First-principles data

## amorphous Al2O3 with 7.2 OH per nm², reaction O-H* + MoF6 → O-MoF5* + HF at a full inhibitor layer of bis(dimethylamino)dimethylsilane (bound by SiMe2(NMe2)2 + H* → SiC4H12N* + C2H7N; 1.8 per nm²), less one molecule per cell,, 1.11 nm² cell
r2SCAN+rVV10 results
remark: not checked against measurements; one patch of a glass that a learned potential made; the slab has a lower form
shift of the transition-state energy by the inhibitor (inhibited less uninhibited surface, each at its best site): -0.03 eV

## OH-terminated amorphous SiO2 (4.1 OH nm⁻²), reaction O-H* + Ta(NtBu)(NMe2)3 → O-Ta(NtBu)(NMe2)2* + HNMe2 (Ta(NtBu)(NMe2)3 = (tert-butylimido)tris(dimethylamido)tantalum) at a full inhibitor layer of (dimethylamino)trimethylsilane (bound by SiMe3(NMe2) + H* → SiC3H9* + C2H7N; 2.8 per nm²), less one molecule per cell,, in-plane cell area 1.45 nm²
ωB97M-V//r2SCAN+rVV10 results
remark: not checked against measurements; includes a rearrangement of the surface; one patch of a glass that a learned potential made; the slab has a lower form
shift of the transition-state energy by the inhibitor (inhibited less uninhibited surface, each at its best site): 0.45 eV

## amorphous MoO3 with 4.1 OH per nm² (a model of molybdenum's native oxide), reaction Ru(tmm)(CO)3 → Ru(tmm)(CO)2* + CO (Ru(tmm)(CO)3 = tricarbonyl(trimethylenemethane)ruthenium) at a full inhibitor layer of acetic acid (bound by AcOH + OH* → C2H3O2* + H2O; 4.1 per nm²), 1.46 nm² cell
HSE06-D3(BJ)//r2SCAN+rVV10 results
remark: not checked against measurements; from a constrained structure, not a true saddle; one patch of a glass that a learned potential made; the reference layer relaxed to a lower form
shift of the transition-state energy by the inhibitor (inhibited less uninhibited surface, each at its best site): 0.09 eV

## disordered RuO2 adlayer on Ru(0001) with surface OH coverage of 3.8 per nm² (model of native RuOx on Ru), reaction Ru(EtCp)2 → C14H17Ru* + H* (by C-H scission; Ru(EtCp)2 = bis(ethylcyclopentadienyl)ruthenium) at a full inhibitor layer of (dimethylamino)trimethylsilane (bound by SiMe3(NMe2) + H* → SiC3H9* + C2H7N; 2.5 per nm²), in-plane cell area 1.57 nm²
rev-vdW-DF2//r2SCAN+rVV10 results
remark: not checked against measurements; from a constrained structure, not a true saddle; its electronic state is in doubt; one patch of a glass that a learned potential made
shift of the transition-state energy by the inhibitor (inhibited less uninhibited surface, each at its best site): 2.40 eV

## bare Cu(111), reaction Ru(tmm)(CO)3 → Ru(tmm)(CO)2* + CO* (Ru(tmm)(CO)3 = tricarbonyl(trimethylenemethane)ruthenium) at a full inhibitor layer of acetylacetone (enol) (bound by Hacac → C5H7O2* + ½ H2; 2.7 per nm²), less one molecule per cell,, 1.48 nm² cell
r2SCAN+rVV10 results
remark: not checked against measurements; an unconfirmed saddle; the inhibitors move aside, over an unknown barrier
shift of the transition-state energy by the inhibitor (inhibited less uninhibited surface, each at its best site): 0.01 eV

## non-crystalline HfO2 with an areal fluorine density of 6.7 atoms nm⁻², reaction MoO2Cl2 → MoO2Cl* + Cl* at a full inhibitor layer of butanethiol (bound by BuSH + F* → C4H9S* + HF; 4.2 per nm²), less one molecule per cell,, in-plane cell area 1.19 nm²
ωB97M-V//r2SCAN+rVV10 results
remark: not checked against measurements; an unconfirmed saddle; one patch of a glass that a learned potential made; the slab has a lower form
shift of the transition-state energy by the inhibitor (inhibited less uninhibited surface, each at its best site): 0.89 eV

## clean Mo(110) surface, reaction MoF6 → MoF5* + F* at a full inhibitor layer of 3-hexyne (bound by hexyne → C6H9* + ½ H2; 3.3 per nm²), in-plane cell area 1.54 nm²
r2SCAN+rVV10 results
remark: not checked against measurements; the top may be a constrained point on the way into the layer
shift of the transition-state energy by the inhibitor (inhibited less uninhibited surface, each at its best site): 2.55 eV